Computed values

[DFT (r2SCAN)] a-In-Ga-Zn-O (In:Ga:Zn = 5:1:6) containing an H_i defect, total charge -1, r(H–In)₁ = 1.87 Å, r(H–In)₂ = 2.08 Å, r(H···O) = 2.58 Å to the nearest O (remark: a learned potential made the glass; this method's wavenumbers just missed their lab check): harmonic ν_max of H = 1429 cm⁻¹, QB(H) = -0.47 e
[DFT (r2SCAN)] a-In-Ga-Zn-O (In:Ga:Zn = 2:1:1) containing an H_i defect, total charge -1, r(H–In)₁ = 1.90 Å, r(H–In)₂ = 1.98 Å, r(H···O) = 2.52 Å to the nearest O (remark: a learned potential made the glass; this method's wavenumbers just missed their lab check): harmonic ν_max of H = 1237 cm⁻¹, QB(H) = -0.41 e